## Bi3O2SbSe4 [Cm]
r²SCAN+D3(BJ)-ATM results
remark: doubtful: it includes the strain energy of another functional's geometry
ΔH_mix relative to Bi2OSe2 (Cmc21) and Sb2OSe2 (Cmc21): -16.11 meV/atom